*N$_2$H$_4$ → *NH$_2$NH + *H on Mo(110) predosed with fluorine to 10.7 atoms nm⁻² (A = 1.12 nm²) was studied in r²SCAN+rVV10//rev-vdW-DF2 (remark: the same calculation in rev-vdW-DF2 missed its lab check on clean surfaces' barriers; the layer has a lower arrangement that the search missed; the layer rearranges into a higher form than its reference, and a lower one may exist; any barrier to entering the layer is left out), where its apparent activation energy relative to the gas-phase reactant equals -1.26 eV.